r²SCAN run on Ga2Mn3Y3Si [P-62m] finished: ΔH_f = -0.54 eV per atom